Task: estimate the transition-state theory on HSE06-D3(BJ)//r2SCAN+rVV10 result for the reaction O-GaMe2* + O3 → O-GaMe(CH2-OOOH)* (oxidant's insertion; following O-H* + GaMe3 → O-GaMe2* + CH4; the grafted Ga is bonded to one O and one OH of the surface) on silanol-terminated SiO2(101) in the α-cristobalite structure, α_OH = 4.9 OH/nm² (single silanols only) (A = 1.63 nm² per surface cell) (remark: not checked against measurements; an electron probably moves on adsorption; one determinant describes ozone poorly; the surface has already gained unpaired spins).
Answer: log10 of the surface reaction rate constant in s⁻¹, starting from the adsorbed state, at 100 °C 2.7, log10 of the surface reaction rate constant in s⁻¹, starting from the adsorbed state, at 200 °C 4.6, log10 of the surface reaction rate constant in s⁻¹, starting from the adsorbed state, at 300 °C 5.9 and log10 of the surface reaction rate constant in s⁻¹, starting from the adsorbed state, at 400 °C 6.8

Q: What does transition-state theory on rev-vdW-DF2//r2SCAN+rVV10 give for the reaction P(SiH3)3(g) → P(SiH3)2* + SiH3* (dissociative adsorption) at two neighbouring rebonded atoms at a step's foot (bare Si and bare Si) on 2×1-reconstructed Si(001) with rebonded SB steps, otherwise H-terminated (A = 4.73 nm² per surface cell) (remark: r2SCAN+rVV10 missed its lab check on barriers)?
A: The log10 of the surface reaction rate constant in s⁻¹, starting from the adsorbed state, at 400 °C is 11.8, the log10 of the surface reaction rate constant in s⁻¹, starting from the adsorbed state, at 600 °C is 11.9, the log10 of the surface reaction rate constant in s⁻¹, starting from the adsorbed state, at 800 °C is 12.0 and the log10 of the surface reaction rate constant in s⁻¹, starting from the adsorbed state, at 1000 °C is 12.1.

Task: estimate the transition-state theory on HSE06-D3(BJ)//r2SCAN+rVV10 result for the reaction H2O(g) → OH* + H* (dissociative adsorption; OH goes to the Si atom and H to the Ge atom) at the two atoms of one dimer (bare Si and bare Ge) on Si(001)-(2×1):H surface, apart from the reacting sites (A = 2.36 nm² per surface cell) (remark: r2SCAN+rVV10 missed its lab check on barriers).
Answer: log10 of the surface reaction rate constant in s⁻¹, starting from the adsorbed state, at 800 °C 11.0 and log10 of the surface reaction rate constant in s⁻¹, starting from the adsorbed state, at 1000 °C 11.2